Computed values

* LaYPt4Ni6 (space group Immm), ferromagnetic: DFT-HSE06 calculated bandgap 0.00 eV
* C6H2Br2N2O (space group P212121): GW (G0W0 from PBEsol) calculated bandgap 4.07 eV